{"compound": "La₂Mg₄RhCu", "space_group": "Amm2, #38", "method": "r²SCAN", "real part of the dielectric constant at a wavelength of 633 nm": -5.3, "absorptive part ε2 of the complex permittivity for 633 nm light": 21}
{"compound": "YbAuIn", "space_group": "P6̄2m, #189", "method": "r²SCAN", "real part of the dielectric constant at a wavelength of 633 nm": -6.8, "absorptive part ε2 of the complex permittivity for 633 nm light": 20}
{"compound": "HfZrAuC", "space_group": "R3m, #160", "method": "r²SCAN", "real part of the dielectric constant at a wavelength of 633 nm": -1.7, "absorptive part ε2 of the complex permittivity for 633 nm light": 15}
{"compound": "ScMgIr", "space_group": "P6̄2m, #189", "method": "r²SCAN", "real part of the dielectric constant at a wavelength of 633 nm": -2.7, "absorptive part ε2 of the complex permittivity for 633 nm light": 23}
{"compound": "Zr2AuAl2", "space_group": "C2/m", "method": "r²SCAN", "real part of the dielectric constant at a wavelength of 633 nm": -1.9, "absorptive part ε2 of the complex permittivity for 633 nm light": 17}
{"compound": "Li₄Au₂CdAl", "space_group": "P4̄m2, #115", "method": "r²SCAN", "real part of the dielectric constant at a wavelength of 633 nm": -17, "absorptive part ε2 of the complex permittivity for 633 nm light": 5.0}
{"compound": "SrZn₁₃", "space_group": "Fm3̄c, #226", "method": "r²SCAN", "real part of the dielectric constant at a wavelength of 633 nm": -8.4, "absorptive part ε2 of the complex permittivity for 633 nm light": 44}
{"compound": "Rh₂Pt", "space_group": "P3̄m1, #164", "method": "r²SCAN", "real part of the dielectric constant at a wavelength of 633 nm": -32, "absorptive part ε2 of the complex permittivity for 633 nm light": 30}